InAl3AsSb3 (Cm, #8), (010) surface, 8.7 Å thick; PBEsol; surface energy 0.54 J/m2
cubic Rb3Bi (Fm-3m, #225), (110) surface, 15.8 Å thick; HSE06; avg. NN distance rNN 3.795 Å; film thickness measured between the outermost atomic centers 13.83 Å; min. internuclear distance 3.650 Å
Pt2Au2Cu3 (P-1, #2), (010) surface, 10.7 Å thick; MACE-MPA-0 (machine-learned potential); surface energy 1.14 J/m2
K2Ca2SbBi (P4mm), neutral K vacancy (next to 1 Sb), 24-atom cell; r²SCAN; total magnetic moment per cell 1 μ_B; largest on-site spin moment 0.126 μ_B